Simulation summary

gas-phase reaction MoCl4(thf)2 → MoCl4(thf) + THF, thf: tetrahydrofuran
functional: ωB97M(2)//PBE0-D3(BJ)
remark: this method missed its lab check
bond dissociation enthalpy (BDE) at 298 K: 79.0 kJ mol⁻¹

gas-phase reaction Pt(PF3)2 → Pt(PF3) + PF3
functional: ωB97M-V//PBE0-D3(BJ)
remark: not checked against measurements
bond dissociation enthalpy (BDE) at 298 K: 171.3 kJ mol⁻¹
reaction Gibbs energy, Δ_rG, at T = 298 K and p = 1 bar: 128 kJ mol⁻¹
reaction Gibbs energy, Δ_rG, at T = 500 K and p = 1 bar: 96 kJ mol⁻¹
reaction Gibbs energy, Δ_rG, at T = 700 K and p = 1 bar: 64 kJ mol⁻¹

gas-phase reaction ZrCl3(OtBu) → ZrCl2(OtBu) + Cl
functional: ωB97M(2)//PBE0-D3(BJ)
remark: not checked against measurements
bond dissociation enthalpy (BDE) at 298 K: 485.7 kJ mol⁻¹

gas-phase reaction SiH3(NsBu2) → SiH3 + NsBu2
functional: ωB97M-V//PBE0-D3(BJ)
remark: not checked against measurements
bond dissociation enthalpy (BDE) at 298 K: 366.9 kJ mol⁻¹
reaction Gibbs energy, Δ_rG, at T = 298 K and p = 1 bar: 316 kJ mol⁻¹
reaction Gibbs energy, Δ_rG, at T = 500 K and p = 1 bar: 280 kJ mol⁻¹
reaction Gibbs energy, Δ_rG, at T = 700 K and p = 1 bar: 245 kJ mol⁻¹

gas-phase reaction AlH2(NMe2) → AlH(NMe2) + H
functional: ωB97M(2)//PBE0-D3(BJ)
remark: not checked against measurements
bond dissociation enthalpy (BDE) at 298 K: 361.2 kJ mol⁻¹

gas-phase reaction MgCp(SMe) → MgCp + SMe
functional: ωB97M-V//PBE0-D3(BJ)
remark: not checked against measurements
bond dissociation enthalpy (BDE) at 298 K: 324.4 kJ mol⁻¹
reaction Gibbs energy, Δ_rG, at T = 298 K and p = 1 bar: 285 kJ mol⁻¹
reaction Gibbs energy, Δ_rG, at T = 500 K and p = 1 bar: 254 kJ mol⁻¹
reaction Gibbs energy, Δ_rG, at T = 700 K and p = 1 bar: 224 kJ mol⁻¹

the gas-phase reaction SnCl3Br → SnCl3 + Br
functional: CCSD(T)//PBE0-D3(BJ)
bond dissociation enthalpy (BDE) at 298 K: 297.4 kJ mol⁻¹

the gas-phase reaction GaCl2(O2CH) → GaCl2 + O2CH
functional: PBE0-D3(BJ)
remark: not checked against measurements
bond dissociation enthalpy (BDE) at 298 K: 414.7 kJ mol⁻¹
ΔrS(298 K, 1 bar): 188 J/(mol K)

gas-phase reaction Ru(hfac)2(CO)2 → Ru(hfac)(CO)2 + hfac, hfac: hexafluoroacetylacetonato
functional: ωB97M(2)//PBE0-D3(BJ)
remark: not checked against measurements
bond dissociation enthalpy (BDE) at 298 K: 361.7 kJ mol⁻¹

the gas-phase reaction Rh(EtCp)(chd) → Rh(EtCp) + chd, chd: 1,3-cyclohexadiene
functional: r2SCAN-D4//PBE0-D3(BJ)
remark: not checked against measurements
bond dissociation enthalpy (BDE) at 298 K: 353.5 kJ mol⁻¹

gas-phase reaction NbCl4(NiPr2) → NbCl4 + NiPr2
functional: ωB97M-V//PBE0-D3(BJ)
remark: not checked against measurements; unsure, as CCSD(T) disagrees
bond dissociation enthalpy (BDE) at 298 K: 235.4 kJ mol⁻¹
reaction Gibbs energy, Δ_rG, at T = 298 K and p = 1 bar: 174 kJ mol⁻¹
reaction Gibbs energy, Δ_rG, at T = 500 K and p = 1 bar: 131 kJ mol⁻¹
reaction Gibbs energy, Δ_rG, at T = 700 K and p = 1 bar: 90 kJ mol⁻¹

gas-phase reaction Si(iBu)F3 → SiF3 + iBu
functional: r2SCAN-D4//PBE0-D3(BJ)
bond dissociation enthalpy (BDE) at 298 K: 379.7 kJ mol⁻¹

the gas-phase reaction TaCl(OiPr)4 → TaCl(OiPr)3 + OiPr
functional: r2SCAN-D4//PBE0-D3(BJ)
remark: not checked against measurements
bond dissociation enthalpy (BDE) at 298 K: 424.2 kJ mol⁻¹

gas-phase reaction Ir(allyl)(cod) → Ir(allyl) + cod, cod: 1,5-cyclooctadiene
functional: PBE0-D3(BJ)
remark: not checked against measurements
bond dissociation enthalpy (BDE) at 298 K: 390.6 kJ mol⁻¹
ΔrS(298 K, 1 bar): 204 J/(mol K)

the gas-phase reaction Hf(OH)3 → Hf(OH)2 + OH
functional: r2SCAN-D4//PBE0-D3(BJ)
remark: not checked against measurements
bond dissociation enthalpy (BDE) at 298 K: 541.4 kJ mol⁻¹

gas-phase reaction GaCl3(NMe3) → GaCl3 + NMe3
functional: CCSD(T)//PBE0-D3(BJ)
bond dissociation enthalpy (BDE) at 298 K: 167.6 kJ mol⁻¹